| crystal | symmetry | case | method | remark | result |
|---|---|---|---|---|---|
| (10-10)-oriented CrAgTe2 surface | No. 166 | 4.5 Å thick film | DFT-r2SCAN | - | calculated band gap 0.00 eV |
| CaAgAuGeS4 | C2 | - | r2SCAN+rVV10 | doubtful: it includes the strain energy of another functional's geometry | energy of mixing from CaAg2GeS4 and CaAu2GeS4 in the I222 structure 6.495 meV/atom |
| Ba3PdPt2Mn3Ga3 | Cm | - | DFT-r2SCAN | - | mean distance from Pd to its 6 nearest neighbours 2.638 Å; mean distance from Pt to its 6 nearest neighbours 2.634 Å |
| (010)-oriented GaIn4As2Sb3 surface | No. 44 | 8.9 Å thick film | DFT-HSE06 | - | calculated smallest direct gap 0.877 eV |
| Ga3In5P6As2 | No. 6 | neutral P vacancy (site 1 of 6), 32-atom supercell | DFT-HSE06 | - | calculated gap between filled and empty levels 0.000 eV |
| Al6Ag2As3PTe4 | No. 42 | - | DFT-HSE06 | - | calculated band gap 1.47 eV |
| NiZn13 | C2/m | (110) surface, 12.0 Å film | DFT-PBEsol | - | density of states within about 0.2 eV of the Fermi level 0.274 states/eV per atom |
| (100)-oriented Cr7V surface | No. 139 | 6.0 Å thick film | DFT-HSE06 | - | calculated band gap 0.00 eV |